## cleavage of AlH(CH3)2I* into Al(CH3)2I* and H* on Al/Cu-terminated η2-CuAl(001) (setting with b shortest and a longest)
rev-vdW-DF2 results
remark: the barrier may be too low, as DFT didn't follow the whole path
aluminum-hydrogen distance in the activated complex (bond being broken): 2.81 Å
modulus of the imaginary harmonic frequency of the transition structure on a rigid slab: 252 cm⁻¹
q_Bader(ads) at the TS: -0.70 e
E_ZPE(TS) − E_ZPE(IS): -0.06 eV

## reaction AlH2Br* → AlHBr* + H* on Al-terminated D023-ZrAl3(110)
rev-vdW-DF2 results
aluminum-hydrogen distance in the activated complex (bond being broken): 3.01 Å
modulus of the imaginary harmonic frequency of the transition structure on a rigid slab: 275 cm⁻¹
q_Bader(ads) at the TS: -1.39 e
E_ZPE(TS) − E_ZPE(IS): -0.06 eV

## AlH(CH3)2* dissociation to Al(CH3)2* and H* on the Al/Ni-terminated NiAl(110) surface at a preadsorbed CH2CHCH2 coverage of 3.2 nm⁻², 0.94 nm² surface supercell
rev-vdW-DF2 results
aluminum-hydrogen distance in the activated complex (bond being broken): 3.21 Å
modulus of the imaginary harmonic frequency of the transition structure on a rigid slab: 191 cm⁻¹
q_Bader(ads) at the TS: -0.05 e
E_ZPE(TS) − E_ZPE(IS): -0.05 eV